First-principles data

r2SCAN+rVV10 run on C₃H₃BrN₂O₃ (space group P2₁/m, #11), +1% biaxial strain in the (001) plane finished: average electron effective mass = 4.34 m_e
TASK run on BeHg5Te6 (space group P3m1) (remark: doubtful: the gap is so narrow that the bands may be inverted) finished: average electron effective mass = 0.03 m_e
HLE17 run on Nb₂TaSe₆H₃ (space group Cc, #9) (remark: doubtful) finished: average electron effective mass = 0.77 m_e
DFT-PBEsol run on Zn₄CoY (space group F-43m, #216) finished: average electron effective mass = 0.89 m_e
rVV10 run on C₂H₆Cl₂SO (space group P2₁, #4) (remark: doubtful) finished: average electron effective mass = 3.38 m_e
DFT-r2SCAN run on wurtzite-derived Zn₂PN₃, -1.2% uniaxial strain along [100] finished: average electron effective mass = 0.33 m_e
DFT-r2SCAN run on Li2CdSnS4 (space group I-42m) finished: average electron effective mass = 0.27 m_e
MVS run on NaCdAsO4 (space group I-4), on the lattice of NaZnAsO4 finished: average electron effective mass = 0.42 m_e